Calculated properties

Within PET-OMat-S+D3(BJ) (machine-learned potential), the (11-20) surface of rhombohedral ordered AlP0.5As0.5 (R3m) (7.9 Å film) is found to have a surface energy σ of 1.03 J/m2.
Within rVV10, the (100) surface of cubic GeTe (Fm-3m) (6.0 Å film) (remark: doubtful: the cells may differ in a second way, such as a distortion that only some of them made, so their differences needn't come from the stated change) is found to have an electron affinity (EA) of 3.47 eV. Experimentally, GeTe (R3m) has an electron affinity of 4.2 eV (2e+20 carriers per cm³, from Al-Al2O3-GeTe junction, tunnelling).
Within DFT-PBE, a neutral P-site vacancy (V_{P}) in trigonal Al3As2P (P3m1) (24-atom cell) (remark: doubtful: the moment doesn't fit the electron count, so bands are partly filled on this k-mesh) is found to have a total magnetization of the cell of 0.778 μ_B and a maximum local spin moment of 0.048 μ_B.
Within DFT (LDA), a neutral Hf-site vacancy (V_{Hf}) in β-ClHfN (under +1.6% of biaxial strain in the (0001) plane (on the ordered crystal's own axes), 24-atom cell, from the pure elements) (remark: doubtful: it includes the strain energy of another functional's geometry) is found to have a formation energy E_f of 12.69 eV.